## orthorhombic SrPb₃O₄ (space group No. 65)
TASK results
remark: doubtful
hole mass (harmonic mean over directions): 0.205 m_e

## trigonal InNiRbCl₆ (space group No. 149)
r2SCAN meta-GGA results
remark: doubtful
hole mass (harmonic mean over directions): 3.565 m_e